First-principles data

Formula  Space group  Case  Method  Remark  Apparent carrier density from the size of the mean Hall coefficient at 295 K [×10²² cm⁻³]  Hall mobility at 295 K per nm of mean free path [cm²/(V s)]
A15 Nb3Al  Pm-3n, #223  cell and coordinates from the r²SCAN meta-GGA  PBEsol + Boltzmann transport with a constant mean free path  the same calculation in r2SCAN missed its lab check; the lattice has imaginary phonons at 295 K in one or more functionals  3.59  2.30